DFT results

barium magnesium uranium sulfide (Ba₃MgUS₆) [#167] by r2SCAN+rVV10 => vibrational free energy (50 K) 31 meV/atom, vibrational free energy (100 K) 27 meV/atom, vibrational free energy (200 K) 7 meV/atom, vibrational free energy (298 K) -23 meV/atom, vibrational free energy (600 K) -159 meV/atom, vibrational free energy (1000 K) -399 meV/atom
B20 PtAl by r2SCAN => vibrational free energy (50 K) 37 meV/atom, vibrational free energy (100 K) 33 meV/atom, vibrational free energy (200 K) 16 meV/atom, vibrational free energy (298 K) -11 meV/atom, vibrational free energy (600 K) -137 meV/atom, vibrational free energy (1000 K) -363 meV/atom
MnInCrSe3 [Cmcm] by r2SCAN => vibrational free energy (50 K) 24 meV/atom, vibrational free energy (100 K) 17 meV/atom, vibrational free energy (200 K) -8 meV/atom, vibrational free energy (298 K) -45 meV/atom, vibrational free energy (600 K) -202 meV/atom, vibrational free energy (1000 K) -469 meV/atom
La3(TeO6)(BO3) [P63] by r2SCAN => vibrational free energy (50 K) 72 meV/atom, vibrational free energy (100 K) 70 meV/atom, vibrational free energy (200 K) 60 meV/atom, vibrational free energy (298 K) 43 meV/atom, vibrational free energy (600 K) -45 meV/atom, vibrational free energy (1000 K) -217 meV/atom